Calculated properties

At the Hartree-Fock level, rhombohedral SbAlO₃ (R3m) shows a median photon energy of the optical transitions of 15.89 eV.

At the r2SCAN meta-GGA level, rhombohedral MgPb₃S₃Se (R3m) (+3% biaxial strain in the (0001) plane) shows a median photon energy of the optical transitions of 3.582 eV, a strain energy of 11.96 meV atom⁻¹ and a ⟨σ∥⟩ (tension positive) of 2.520 GPa.

According to r2SCAN meta-GGA, monoclinic K₂TiBr₄I₂ (C2/m) has a median photon energy of the optical transitions of 4.842 eV.

According to DFT (PBEsol), monoclinic Ba₂Sc₂O₅ (C2/m) has a median photon energy of the optical transitions of 7.842 eV.

At the r2SCAN meta-GGA level, SrCuSeF (P4/nmm) (-1.5% biaxial strain in the (001) plane) shows a median photon energy of the optical transitions of 6.182 eV, a strain energy of 3.009 meV atom⁻¹ and a ⟨σ∥⟩ (tension positive) of -1.684 GPa.

At the DFT (PBEsol) level, orthorhombic Sc₃AlIn₂F₁₄ (Imm2) shows a median photon energy of the optical transitions of 8.198 eV and a hole effective mass (harmonic mean over directions) of 2.823 m₀.

At the DFT (PBEsol) level, cubic NaCaAs (F4̄3m) shows a median photon energy of the optical transitions of 3.865 eV.

According to SOGGA, monoclinic PbGaF₅ (C2/c) has a median photon energy of the optical transitions of 8.714 eV.

At the DFT (PBEsol) level, monoclinic InAl₂As₃ (Cm) (Imm2 order) shows a median photon energy of the optical transitions of 3.955 eV and a total energy with respect to the Cc-ordered phase of 1.300 meV atom⁻¹.

At the M06 level, tetragonal K₂LiScBr₆ (P4/mcc) shows a median photon energy of the optical transitions of 10.19 eV.

According to HSE06 hybrid DFT, Cu2ZnSiTe4 (Fmm2) has a median photon energy of the optical transitions of 4.473 eV.

At the DFT (PBEsol) level, tetragonal cadmium gallium telluride (P4̄2m) (on the lattice of MgGa2Te4) shows a median photon energy of the optical transitions of 3.493 eV.